{"formula": "TiAuAl", "case": "(11-20) film, about 9 Å thick, with Cd for the outermost Al", "xc": "DFT (LDA)", "density of states within about 0.2 eV of the Fermi level [states/eV per atom]": 1.093}
{"formula": "β-lead monoxide", "sg": "Pbcm", "case": "substitutional Si on the Pb site (SiPb), 1/16 substitution", "xc": "r2SCAN+rVV10+SOC", "remark": "doubtful: it includes the strain energy of another functional's geometry", "substitution energy [eV]": -1.3}